Calculated properties

r²SCAN gives an O atom (bonded to 3 In at 2.12 to 2.19 Å) in low-density a-InGaZnO4 (ρ = 4.75 g/cm³) (quenched sample no. 1, free of defects) (remark: such values missed their lab check; a learned potential made the glass) a quadrupole coupling C_Q of ¹⁷O of 5.14 MHz and a field-gradient asymmetry η of 0.68.
HSE06-D3(BJ) gives the band of the O-H stretch of weakly hydrogen-bonded OH bonded to Si (4 modes per cell) on Q³ α-cristobalite SiO2(101) surface (4.9 SiOH nm⁻²) (lateral cell size 1.6 nm²) (remark: not checked against measurements) an infrared intensity (per cell, field normal to the surface) of 92 km/mol.